DFT results

At the DFT-r2SCAN level, a neutral francium monovacancy (V<sub>Fr</sub>) (next to 1 Au and 5 Cl) in Fr<sub>4</sub>AuCl<sub>3</sub> (Cmmm) (32-atom cell) shows a net spin magnetic moment per cell of 1 μB and a maximum spin magnetic moment on a single atom of 0.269 μB.

According to DFT (LDA), a selenium dopant on a bromine site (Se<sub>Br</sub>) (next to 2 Ca and 1 Mn) in a sheet of Ca<sub>2</sub>MnBr<sub>6</sub> (1 in 18) has an E<sub>vac</sub> − E<sub>VBM</sub> of 6.8 eV.

At the DFT-HSE06 level, the (110) surface plane of fluorite-type PtSn<sub>2</sub> (11.4 Å film) (remark: doubtful: it includes the strain energy of another functional's geometry) shows a γ<sub>surf</sub> of 0.7 J/m2.

At the DFT-r2SCAN level, the (100) surface plane of Sr<sub>2</sub>IrNiO<sub>6</sub> (I4/m) (5.5 Å film) shows a magnetic moment per atom of 0.3 μ_B/atom.

At the HISS level, a nickel dopant on a gold site (Ni<sub>Au</sub>) (10-fold site) in MgAu<sub>5</sub>As (P4/mmm) (1 in 20) shows a density of states within about 0.4 eV of the Fermi energy of 0.288 states/eV per atom.

According to r²SCAN+rVV10, a two-dimensional crystal of HgBr<sub>2</sub> (P-3m1) (2 layers) has an electron affinity of 5.0 eV.

At the r²SCAN+SOC level, Hf<sub>5</sub>NbRu<sub>6</sub> (Immm) (remark: doubtful: it includes the strain energy of another functional's geometry) shows a formation energy of -0.8 eV/atom.

At the MACE-MPA-0 (machine-learned potential) level, a lanthanum dopant on a titanium site (La<sub>Ti</sub>) in Ti<sub>2</sub>C (Fd-3m) (1 in 32) shows a substitution energy E<sub>sub</sub> of 2.5 eV.

At the DFT-r2SCAN level, AuAlS2 (C2/c) shows an atomic volume of 19 Å³/atom.

At the r²SCAN+D3(BJ) level, Sc3AuO6 (P-1) shows an effective mass of electrons of 1.78 mₑ.

According to DFT-HSE06, a lanthanum dopant on a scandium site (La<sub>Sc</sub>) in a sheet of ScInS<sub>3</sub> (1 in 4) has a computed widest band gap in the vicinity of the Fermi level of 3.055 eV and a computed electronic gap between occupied and empty levels of 3.055 eV.

According to DFT-PBEsol, the (010) surface of Cu2ZnSiSSe3 (Cm) (15.4 Å film) has a γ<sub>surf</sub> of 0.6 J/m2.

According to DFT-PBEsol, BaSr<sub>2</sub>Mn<sub>2</sub>Si<sub>4</sub>O<sub>14</sub> (C2) has a maximum spin magnetic moment on a single atom of 3.611 μB.

According to N12, ZrTa<sub>3</sub>C<sub>4</sub> (Pmmm) has a density of states within about 0.4 eV of the Fermi energy of 0.319 states/eV per atom.

At the SG4 level, Ba<sub>2</sub>Sr<sub>2</sub>S<sub>3</sub>O (I4/mmm) shows a mean high-frequency relative permittivity of 4.854 and a n<sub>avg</sub> (long-wavelength limit, mean over directions) of 2.203.

According to DFT-HSE06, the (101) surface plane of La<sub>2</sub>Sc<sub>4</sub>Ge<sub>3</sub>O<sub>2</sub> (I4/mmm) (12.6 Å film) has a density of states within about 0.2 eV of the Fermi energy of 0.450 states/eV per atom.

At the DFT-HSE06 level, a neutral nitrogen monovacancy (V<sub>N</sub>) (site 3 of 3) in ordered In<sub>0.4</sub>Al<sub>0.6</sub>N (I-4m2) (50-atom cell, from the pure elements) (remark: doubtful: it includes the strain energy of another functional's geometry) shows an E<sub>f</sub> of 3.4 eV.

At the r²SCAN+rVV10 level, NiWP<sub>2</sub> (P6<sub>3</sub>/mmc) shows a density of states within about 0.2 eV of the Fermi energy of 0.249 states/eV per atom.

At the optB86b-vdW level, Ti4AuAsN2 (P-6m2) shows a density of states within about 0.4 eV of the Fermi energy of 0.540 states/eV per atom.

At the DFT-r2SCAN level, Co2PtNi3 (Amm2) shows a formation energy of 0.0 eV/atom.

According to mBEEF, a silver dopant on a bismuth site (Ag<sub>Bi</sub>) in GeBi<sub>2</sub>Te<sub>4</sub> (R-3m) (1 in 8) (remark: doubtful: it includes the strain energy of another functional's geometry) has a substitution energy E<sub>sub</sub> of 1.2 eV.

According to DFT-r2SCAN, neutral tungsten on the titanium site (W<sub>Ti</sub>) in TiW<sub>2</sub>Mo<sub>4</sub>Al (R-3m) (32-atom cell) has an average outward relaxation of the first-neighbor shell around the defect of -0.007 Å and a largest displacement of a host atom of 0.009 Å.

At the PBEsol+DMFT level, Rh3Ni (I4/mmm) shows a long-time d-shell moment in the paramagnet (maximum over sites) of 0.268 μB, a max. d-shell μ<sub>inst</sub> of 1.300 μB and a quasi-particle mass in units of the bare band mass of 1.462.

According to DFT-PBEsol, the (110) surface plane of Ti<sub>5</sub>CrRh<sub>4</sub> (P4/mmm) (6.3 Å film) has a γ<sub>surf</sub> of 2.3 J/m2.